DFT results

Formula & Case & Theory & Remark & TS energy relative to separated reactants [eV] & Activation barrier relative to the adsorbed state [eV] & Energy change of reaction from isolated reactants to adsorbed products [eV] & ΔE, separated reactants → separated products [eV] \\
\hline
amorphous HfO2 with 6.7 OH per nm² & reaction [C6H6N]* + ZrCl4 → Cl* + [C6H6N]ZrCl3 at a full inhibitor layer of aniline (bound by aniline + OH* → C6H6N* + H2O; 4.2 per nm²), 1.19 nm² cell & HSE06-D3(BJ)//r²SCAN+rVV10 & not checked against measurements; one patch of a glass that a learned potential made & 0.59 & 1.31 & -1.07 & 0.03 \\